Calculations on Y3Ru2Al (space group P4/mmm) with LDA yield a density of electronic states g(E) within roughly 0.2 eV on either side of the Fermi level of 0.524 states/eV per atom.
With r2SCAN+rVV10, we obtain for WSn2S6 (space group C2/m) (-1% uniaxial strain along [010]) a density of electronic states g(E) within roughly 0.2 eV on either side of the Fermi level of 0.498 states/eV per atom, an elastic strain energy of 0.959 meV per atom and a σ (uniaxial, tension positive) of -1.170 GPa.
With r2SCAN, we obtain for La₃RhCd₃Sn₂ (space group P6̄2m) a density of electronic states g(E) within roughly 0.2 eV on either side of the Fermi level of 0.453 states/eV per atom.
Calculations on Co₂PtPdNi₄ (space group Pmm2) with WC yield a density of electronic states g(E) within roughly 0.2 eV on either side of the Fermi level of 1.476 states/eV per atom, a spin polarisation near the Fermi level of -76.01 % and a highest spin magnetic moment among all atomic sites of 1.854 μB.
Calculations on Ni3AgCuAl3 (space group Pmm2) with PBEsol yield a density of electronic states g(E) within roughly 0.2 eV on either side of the Fermi level of 0.466 states/eV per atom.
With HSE06, we obtain for Hf₂MnCo₃ (space group R3̄m) (under biaxial strain of -0.5% in the (0001) plane) a density of electronic states g(E) within roughly 0.2 eV on either side of the Fermi level of 0.421 states/eV per atom, a spin polarisation near the Fermi level of -11.17 % and a highest spin magnetic moment among all atomic sites of 3.219 μB.
With AM05, we obtain for Ag₉Cu (space group P4/m) (under biaxial strain of -1.5% in the (100) plane) a density of electronic states g(E) within roughly 0.2 eV on either side of the Fermi level of 0.264 states/eV per atom.
With r2SCAN, we obtain for PdTe2 (space group P-3m1) (+2.25% shear strain between [0001] and [1-100]) a density of electronic states g(E) within roughly 0.2 eV on either side of the Fermi level of 0.464 states/eV per atom, an average electron speed at the Fermi level of 6.274 10⁵ m/s, an elastic strain energy of 0.532 meV per atom and a τ_shear of 0.229 GPa.
With SOGGA, we obtain for Cu₂InGa₄ (space group C2/m) (under biaxial strain of +3% in the (100) plane) a density of electronic states g(E) within roughly 0.2 eV on either side of the Fermi level of 0.358 states/eV per atom and a mean biaxial stress (tension positive) of 2.341 GPa.
With vdW-DF-C09, we obtain for Mn2CuSnS4 (space group I-42m) a density of electronic states g(E) within roughly 0.2 eV on either side of the Fermi level of 0.490 states/eV per atom and a highest spin magnetic moment among all atomic sites of 3.786 μB.
Calculations on SnGeCSi5 (space group P222) (-3% uniaxial strain along [001]) with SCAN yield a density of electronic states g(E) within roughly 0.2 eV on either side of the Fermi level of 0.097 states/eV per atom.
Calculations on Ca₂ScPd₄Ge₃ (space group P4̄m2) with SCAN yield a density of electronic states g(E) within roughly 0.2 eV on either side of the Fermi level of 0.482 states/eV per atom.
With PBEsol, we obtain for gamma TiAl (uniaxial strain ε = -1% along [001]) a density of electronic states g(E) within roughly 0.2 eV on either side of the Fermi level of 0.910 states/eV per atom, an average electron speed at the Fermi level of 3.662 10⁵ m/s, an elastic strain energy of 0.562 meV per atom and a σ (uniaxial, tension positive) of -1.193 GPa.
With r2SCAN, we obtain for Fe₂CrCSn (space group P4/mmm) (under biaxial strain of -1% in the (001) plane) a density of electronic states g(E) within roughly 0.2 eV on either side of the Fermi level of 0.638 states/eV per atom, a spin polarisation near the Fermi level of -28.78 % and a highest spin magnetic moment among all atomic sites of 2.160 μB.
With r2SCAN+rVV10, we obtain for PdPtNi4B2 (space group Amm2) (+1.6% biaxial strain in the (001) plane, other dimensions held) a density of electronic states g(E) within roughly 0.2 eV on either side of the Fermi level of 0.653 states/eV per atom, an elastic strain energy of 8.407 meV per atom and a mean biaxial stress (tension positive) of 7.934 GPa.
With r2SCAN, we obtain for ZnO₂ (space group I4₁/amd) (remark: doubtful) a density of electronic states g(E) within roughly 0.2 eV on either side of the Fermi level of 0.805 states/eV per atom.
Calculations on SnGe₂SeTe₂ (space group P3̄m1) (under biaxial strain of +1% in the (112̄0) plane) with PBEsol yield a density of electronic states g(E) within roughly 0.2 eV on either side of the Fermi level of 0.034 states/eV per atom, an elastic strain energy of 1.726 meV per atom and a mean biaxial stress (tension positive) of 1.132 GPa.
With MS1, we obtain for CaPd₂GeSi (space group P4/nmm) a density of electronic states g(E) within roughly 0.2 eV on either side of the Fermi level of 0.439 states/eV per atom.
With LDA, we obtain for KGeO (space group I4/mmm) (lattice fixed to that of RbGeO) a density of electronic states g(E) within roughly 0.2 eV on either side of the Fermi level of 0.294 states/eV per atom.
With r2SCAN+rVV10, we obtain for Ga₃Al₂N₂Sb₃ (space group Cm) a density of electronic states g(E) within roughly 0.2 eV on either side of the Fermi level of 0.105 states/eV per atom.
With vdW-DF-C09, we obtain for CaLaZn (space group I4mm) (uniaxial [100] strain of +1.6%, laterally clamped) a density of electronic states g(E) within roughly 0.2 eV on either side of the Fermi level of 0.802 states/eV per atom, an average electron speed at the Fermi level of 3.037 10⁵ m/s, an elastic strain energy of 1.761 meV per atom and a σ (uniaxial, tension positive) of 0.969 GPa.
With PBEsol, we obtain for RuCo₄Cu₄ (space group I4/mmm) a density of electronic states g(E) within roughly 0.2 eV on either side of the Fermi level of 0.988 states/eV per atom, a spin polarisation near the Fermi level of -52.61 % and a highest spin magnetic moment among all atomic sites of 1.643 μB.
With r2SCAN, we obtain for Mo₃C₂ (space group Cmcm) a density of electronic states g(E) within roughly 0.2 eV on either side of the Fermi level of 0.398 states/eV per atom.
Calculations on Pt₂PdSe₆ (space group P3̄1m) (applied [112̄0]–[11̄00] shear of +2.25%) with HSE06+D3(BJ) yield a density of electronic states g(E) within roughly 0.2 eV on either side of the Fermi level of 0.175 states/eV per atom, an elastic strain energy of 2.186 meV per atom and a τ_shear of 1.625 GPa.